Crystal & Space group & Case & Method & Lowest optical phonon frequency at Γ (imaginary shown as negative) [cm-1] \\
\hline
SnZrSe$_{4}$ & P$\bar{3}$m1, no. 164 & at the lattice parameters of ZrSnS$_{4}$ & r2SCAN+D3(BJ) & 35.84 \\